{"compound": "laitakarite (Bi4Se3)", "system": "vanadium-for-bismuth substitution (3-fold site), 1 out of 16", "method": "HSE06+D3(BJ)", "remark": "doubtful: it includes the strain energy of another functional's geometry", "ΔE_sub [eV]": 1.1}
{"compound": "Mg3IrZn8", "space_group": "P3m1", "system": "Ag substituting for Mg (next to 4 Mg and 12 Zn), 1 in 9", "method": "r2SCAN+rVV10", "ΔE_sub [eV]": 0.0}
{"compound": "cubic Ge3P4", "space_group": "P-43m", "system": "In(Ge), 1 out of 24", "method": "hybrid DFT (HSE06)", "remark": "doubtful: it includes the strain energy of another functional's geometry", "ΔE_sub [eV]": 0.7}
{"compound": "Cu2HgGeSe2Te2", "space_group": "C2", "system": "Cd substituting for Hg, 1 in 4", "method": "vdW-DF3-opt2", "remark": "doubtful: it includes the strain energy of another functional's geometry", "ΔE_sub [eV]": -0.7}
{"compound": "orthorhombic Ca2Ag4Zn3Al", "space_group": "C222", "system": "Cd(Zn) (8-fold site), 1 out of 9", "method": "WC", "remark": "doubtful: it includes the strain energy of another functional's geometry", "ΔE_sub [eV]": 0.1}
{"compound": "CaBi2HfO6", "space_group": "R3", "system": "Ge substituting for Bi (site 2 of 2), 1 in 6", "method": "DFT (r2SCAN)", "ΔE_sub [eV]": 1.2}
{"compound": "cubic nickel disilicide (NiSi2)", "space_group": "Fm-3m", "system": "Re(Si), 1 out of 32", "method": "PET-OMat-S (machine-learned potential)", "ΔE_sub [eV]": 1.1}
{"compound": "TaNi2Te3", "system": "Pd(Ni) (9-fold site) in a sheet, 1 out of 12", "method": "DFT (PBEsol)", "ΔE_sub [eV]": 0.2}
{"compound": "D022 NbAl3", "space_group": "I4/mmm", "system": "Mg substituting for Nb, 1 in 9", "method": "hybrid DFT (HSE06)", "ΔE_sub [eV]": 3.1}
{"compound": "trigonal AgCuAl3", "space_group": "P-3m1", "system": "In(Ag), 1 out of 8", "method": "PET-OMat-S (machine-learned potential)", "ΔE_sub [eV]": 1.5}
{"compound": "hexagonal NbAu2", "space_group": "P6/mmm", "system": "In(Au), 1 out of 18", "method": "DFT (r2SCAN)", "remark": "doubtful", "ΔE_sub [eV]": 0.6}
{"compound": "red lead (Pb3O4)", "system": "P(O) (site 2 of 2), 1 out of 16", "method": "DFT (PBEsol)", "ΔE_sub [eV]": 4.0}
{"compound": "cubic ZrNbV4", "space_group": "F-43m", "system": "Ti(Zr), 1 out of 4", "method": "DFT (r2SCAN)", "ΔE_sub [eV]": -0.1}
{"compound": "monoclinic La4SbAs2Te", "space_group": "P2/m", "system": "Br(Te), 1 out of 4", "method": "hybrid DFT (HSE06)", "ΔE_sub [eV]": 0.3}
{"compound": "Cu2HgSnTe4", "space_group": "I-42m", "system": "Cd substituting for Cu, 1 in 8", "method": "hybrid DFT (HSE06)", "ΔE_sub [eV]": 0.1}
{"compound": "Ca5Ag2Cd", "space_group": "Fmmm", "system": "In substituting for Ag, 1 in 8", "method": "hybrid DFT (HSE06)", "ΔE_sub [eV]": -0.3}
{"compound": "tetragonal Cu3SbSe4", "space_group": "I-42m", "system": "Li(Cu) (site 1 of 2), 1 out of 12", "method": "DFT (r2SCAN)", "ΔE_sub [eV]": -1.7}
{"compound": "monoclinic Sr3Au2Al7", "space_group": "C2/m", "system": "In(Al) (7-fold site), 1 out of 21", "method": "DFT (PBEsol)", "ΔE_sub [eV]": 0.0}
{"compound": "trigonal NbW3S3Se5", "space_group": "P3m1", "system": "N(S) (site 1 of 3), 1 out of 9", "method": "optB88-vdW", "remark": "doubtful: it includes the strain energy of another functional's geometry", "ΔE_sub [eV]": 1.6}
{"compound": "MgSc5Zn4", "space_group": "P4/mmm", "system": "Zr substituting for Sc (site 3 of 3), 1 in 20", "method": "DFT (PBEsol)", "ΔE_sub [eV]": 0.3}
{"compound": "orthorhombic La3NbO7", "space_group": "Cmcm", "system": "Bi(Nb), 1 out of 4", "method": "MACE-MPA-0+D3(BJ) (machine-learned potential)", "ΔE_sub [eV]": 6.0}
{"compound": "monoclinic ordered Ga0.75Al0.25Sb", "space_group": "Pm", "system": "Cd(Al), 1 out of 4", "method": "DFT (r2SCAN)", "ΔE_sub [eV]": 0.8}
{"compound": "tetragonal Ta4NiAl", "space_group": "P4/mcc", "system": "Ge(Al), 1 out of 4", "method": "DFT (PBEsol)", "ΔE_sub [eV]": -1.0}
{"compound": "cubic Cs2RbAlCl6", "space_group": "Fm-3m", "system": "Ba(Rb), 1 out of 4", "method": "DFT (LDA)", "remark": "doubtful: it includes the strain energy of another functional's geometry", "ΔE_sub [eV]": 0.9}